DFT results

Within PET-OMAD-S+D3(BJ) (machine-learned potential), trigonal MgCd$_{7}$SSe$_{7}$ in P3m1 (-0.5% equibiaxial strain in (0001)) is found to have an E$_{strain}$ of 0.339 meV/atom and an average of the two in-plane principal stresses (tension taken as positive) of -0.411 GPa.

Within r2SCAN+rVV10, rhombohedral Mg$_{2}$In$_{3}$AlO$_{8}$ in R$\bar{3}$m is found to have a formation energy from the elements of -2.41 eV per atom.

cubic TaFeCoPb in F$\bar{4}$3m was studied in PBEsol+SOC, where its density of states within about 0.2 eV of the Fermi energy equals 0.326 states/eV per atom, its largest atomic spin magnetic moment equals 1.268 Bohr magnetons and its magnitude of the largest atomic orbital magnetic moment equals 0.075 Bohr magnetons.

trigonal LuSc$_{3}$In$_{2}$N$_{6}$ in P3m1 was studied in HSE06 hybrid DFT, where its V/N equals 12.1 Å^3/atom.